First-principles data

CaMg8Rh4 (space group C2/m)
functional: MS0
mean density of states in a window of roughly ±0.4 eV centred on E_F: 0.491 states/eV per atom